Computed values

We ran r2SCAN+rVV10 on the (116) facet of chalcopyrite AsGa2Sb and found that its surface energy is 0.87 J m⁻². We ran r2SCAN meta-GGA on monoclinic Hf12O32Sn3Ta in C2 (remark: the magnetic order is undecided) and found that its maximum atomic magnetic moment μ_max is 0.16 μ_B and its spontaneous magnetization is 0.02 T. We ran DFT (PBEsol) on the (20-3) surface of CaLa8Sc7O24 in P-1 and found that its surface energy is 1.08 J m⁻². We ran the study of doping limits (r2SCAN, against HSE06's band edges) on orthorhombic CsTe3YZn in Cmcm and found that its n-type doping limit below the CBM is 0.37 eV and its Fermi-level limit for hole doping, measured upward from the top of the valence band is -0.53 eV.